Q: What does Boltzmann equation in r2SCAN give for BiHf₂LaO₇ (space group P3₁21) (temperature: 300)?
A: The mode-averaged phonon linewidth normalized by frequency at 300 K with the r2SCAN meta-GGA is 6.2 % and the relative coherence contribution to the lattice thermal conductivity at 300 K (r2SCAN) is 61 %.